Simulation summary

formula & symmetry & functional & result \\
\hline
NZP-type KHf₂(PO₄)₃ & - & r2SCAN & pressure coefficient of the band gap dE_g/dP 33.3 meV/GPa; computed band gap volume deformation potential -4.36 eV; computed volume deformation potential of the minimum direct band gap -4.35 eV; bulk modulus (K) 131 GPa \\
La₆SiAs₂Se₃ & C2/m & r2SCAN+rVV10 & EFG tensor eigenvalue Vzz for Si 0.27 ×10²¹ V/m²; asymmetry parameter of the electric field gradient at Si 0.40; EFG tensor eigenvalue Vzz for As 1.32 ×10²¹ V/m²; asymmetry parameter of the electric field gradient at As 0.32; magnitude of CQ(As) 9.91 MHz; highest-frequency As NQR line 5.04 MHz \\